Calculated properties

crystal; space group; system; theory; result; measured
Ca8Si19O40F12; P1; -; r²SCAN; theoretical band gap 5.04 eV; -
NaAs4O6Br; C2/m; -; r²SCAN; optical permittivity ε_opt 3.79; -
tetragonal PtZn2; P4/mmm, no. 123; -; r²SCAN; magnetization M 0.00 μ_B/atom; -
monoclinic HfSe3Tl2; P21/m, no. 11; -; r2SCAN+rVV10; electron effective mass 0.78 m₀; -
trigonal Li2O2V; P-3m1, no. 164; -; r²SCAN; formation energy -2.07 eV atom⁻¹; -
defect chalcopyrite zinc gallium telluride; -; temperature: 300, bands: hse06, carriers: holes, doping: 19; derived from HSE06 and from r2SCAN's bands fitted to HSE06's (with spin-orbit coupling); theoretical E_g^SOC 1.59 eV; band gap 1.35 eV (defect chalcopyrite, 298 K, structure uncertain)
rhombohedral KSbSn3Te5; R-3m, no. 166; -; r2SCAN+rVV10; "crystallographic density D_x 5.76 g cm⁻³; signed distance to the hull of all other phases (positive above) 0 meV/atom; cohesive energy (E_coh) 3.08 eV atom⁻¹"; -
hexagonal AgC2ILu4; P-6m2, no. 187; -; r2SCAN+rVV10; formation energy -0.66 eV atom⁻¹; -
YHI2; P63/mmc; -; r2SCAN+D4; V/N 27.0 Å3/atom; -
AgAu3Se2; R-3m; -; r2SCAN+rVV10; magnetization M 0.00 μ_B/atom; -
orthorhombic Ba2CuN2Rh; Pmmm, no. 47; -; phonons alone in r2SCAN, at 300 K; electronic mean free path ℓ at T = 300 K calculated with r²SCAN 14.0 nm; -
tetragonal BiCaIRb2; P4/nmm, no. 129; -; HSE; theoretical min. direct gap 1.87 eV; -
monoclinic F2ILiO2; P21, no. 4; -; r2SCAN+rVV10; "ω_max(Γ) without LO-TO splitting 851 1/cm; absolute Raman efficiency of the dominant line in the 120–400 cm⁻¹ window 36.3 10⁻⁹ per cm and steradian; differential Raman cross-section per unit volume summed over all non-LO lines between 120 and 400 cm⁻¹ 277.6 10⁻⁹ per cm and steradian; integrated intensity of the strongest Raman peak between 120 and 400 cm⁻¹ relative to the whole spectrum 4 %"; -
orthorhombic H2ILi3O2; Cmcm, no. 63; -; r2SCAN+D4; V/N 15.9 Å3/atom; -
rhombohedral MgN4Ti3; R-3m, no. 166; -; r²SCAN; B_0 252 GPa; -
cubic CaF8Sr3; Pm-3m, no. 221; -; r²SCAN; magnetization M 0.00 μ_B/atom; -
K3BN2; R-3m; -; r2SCAN+rVV10; "crystallographic density D_x 2.37 g cm⁻³; cohesive energy (E_coh) 3.70 eV atom⁻¹"; -
monoclinic GeS2Sr; P21, no. 4; -; r²SCAN; "crystallographic density D_x 3.85 g cm⁻³; signed distance to the hull of all other phases (positive above) 43 meV/atom; cohesive energy (E_coh) 4.28 eV atom⁻¹"; -
rhombohedral Al6Si4Sr; R-3c, no. 167; -; r²SCAN; V/N 18.4 Å3/atom; -
orthorhombic AsCuNa2; Cmcm, no. 63; -; r2SCAN+rVV10; V/N 20.4 Å3/atom; -
RbMgHF2; Pmma; -; r2SCAN+rVV10; "crystallographic density D_x 3.71 g cm⁻³; signed distance to the hull of all other phases (positive above) 17 meV/atom; cohesive energy (E_coh) 3.85 eV atom⁻¹"; -
tetragonal SeSnTh; P4/nmm, no. 129; -; linear response in PBEsol; λ 0.20; -
tetragonal BN2Na3; P42/mnm, no. 136; -; HSE; theoretical band gap 2.62 eV; -
rhombohedral CaSnTe2; R-3m, no. 166; -; r2SCAN+rVV10; "crystallographic density D_x 5.31 g cm⁻³; signed distance to the hull of all other phases (positive above) 52 meV/atom; cohesive energy (E_coh) 3.72 eV atom⁻¹"; -